Calculated properties

compound & system & method & remark & (+1/0) charge transition level above the VBM of orthorhombic HfO2 [eV] \\
\hline
single oxygen vacancy near the interface between (100)-oriented orthorhombic HfO2 and the amorphous SiO2 beneath it & 0.3 Å into the orthorhombic HfO2 from interface 2, at a site bonded to 2 Hf + 1 Si & DFT-r2SCAN & one site in one model; a metastable level in HSE06; a nearby site is lower; a lower state of another sort isn't counted; the same calculation in HSE06 missed its lab check & 1.80 \\